Simulation summary

Crystal & Space group & Case & Theory & Remark & Result \\
\hline
rhombohedral Bi3Se4 & R-3m & [1-100] axis strained by +1.6%, remaining dimensions unchanged & LDA & doubtful & energy relative to the unstrained structure 1.442 meV/atom \\
Cd3Mg4S4Se3 & R3m & +2.4% biaxial strain in the (11-20) plane & PBEsol & doubtful: the differences between the cells may be largely numerical noise or rounding & direction-averaged hole mass m_h (harmonic mean) 0.424 mₑ \\